HSE06 with independent particles, at long wavelengths run on Cs3MnBr5 (I4/mcm) finished: zero-frequency IPA birefringence from the HSE06 band structure = 0.001, long-wavelength refractive index (HSE06-IPA) = 1.71
r2SCAN run on Co3Ge (Pm-3m) finished: density = 8.92 g/cm^3, formation energy ΔE_cp relative to the most competing phases = 114 meV atom⁻¹, N(E_F) = 0.69 per eV per atom
r2SCAN run on PbSnGeTe3 (Cm) finished: theoretical E_g = 0.7 eV
PBEsol, with the gap widened to HSE06's run on ordered In0.25Al0.75Sb (P-43m) finished: optical dielectric constant ε_∞ with the gap opened to match HSE06 = 11.1, static relative permittivity ε_r with the bandgap opened to match HSE06 = 12.6
HSE06, on the structure from r2SCAN+U run on Na3CaFe2(PO4)3 (R-3c) finished: clamped-ion dielectric permittivity ε(∞) = 2.71
r2SCAN run on Sc5O7 (C2/m) finished: density = 4.27 g/cm^3, formation energy ΔE_cp relative to the most competing phases = 57 meV atom⁻¹, atomization energy per atom = 7.03 eV/atom, N(E_F) = 0.12 per eV per atom
r2SCAN run on PtAu2Al6 (Immm) finished: lowest plasma energy ħω_p over all polarisations = 7.40 eV, principal plasma energy ratio ħω_p,mid/ħω_p,max = 0.98, flat-surface solar absorptance = 23 %, visible light transmittance of a film 10 nm thick = 70 %, plasmonic FOM (−Re ε/Im ε) at 633 nm = 4.09, reflectance (633 nm) = 88 %
r2SCAN run on BaLa2Th(BO3)4 (P-1) finished: net spin moment = 0.0 Bohr magnetons per atom
r2SCAN run on Ac3ThBi4 (Pm-3m) finished: density = 9.33 g/cm^3, formation energy ΔE_cp relative to the most competing phases = 24 meV atom⁻¹, atomization energy per atom = 4.34 eV/atom, N(E_F) = 0.31 per eV per atom
HSE06 run on CuAu-I Ga0.5Al0.5As finished: theoretical E_g = 1.8 eV
r2SCAN+rVV10 run on NaYCd2Te2Se2(01-13) slab (P-3m1) finished: surface energy γ = 0.5 J/m²
HSE06 run on Li2SiS3 (Imm2) finished: atomic volume = 19 Å³ per atom